bcc Mo Σ13(510)[001] symmetric tilt GB with F solute, interstitial segregant, 1.32 atoms/nm² of boundary / PBEsol + Landauer transport (remark: the same calculation in r2SCAN missed its lab check on pure metals' clean boundaries; may not be converged) / solute-induced increase in specific grain boundary resistance 0.23 fΩ m² / RA product 0.790 fΩ m² / electron reflection coefficient R (mean) 50.1 % / conductance per area from the Landauer formula 0.6344 ×10¹⁵ S/m²